Computed values

Within r2SCAN, Hf₂Zr₄PtAu₃Ni₂Al₆ [Cm] is found to have a density of states within about 0.4 eV of the Fermi level of 0.455 states/eV per atom and an energy of mixing from HfZr2Pt2NiAl3 and HfZr2Au2NiAl3 in the Amm2 structure of 0.963 meV/atom.
CrPt₆Au [P4/mmm] was studied in r2SCAN, where its density of states within about 0.4 eV of the Fermi level equals 1.048 states/eV per atom, its spin polarisation near the Fermi level equals 26.36 % and its largest spin moment on one atom equals 2.933 μB.